trigonal cesium copper oxide CsCu3O2 in P-3m1, neutral vacant O site; r2SCAN; M_tot(with vacancy) − M_tot(pristine): 0.00 μ_B
orthorhombic niobium platinum germanide NbPtGe in Pnma, neutral vacant Nb site; PBEsol; M_tot(with vacancy) − M_tot(pristine): 0.00 μ_B